Calculations on ordered W<sub>0.5</sub>Mo<sub>0.5</sub>Si<sub>2</sub> (C2/m, #12) with PET-OMat-S (machine-learned potential) yield a bulk modulus B<sub>0</sub> of 209 GPa. Calculations on PbSnBr4 (C2/m) with WC (remark: doubtful: it includes the strain energy of another functional's geometry) yield an enthalpy of formation of -1.01 eV per atom.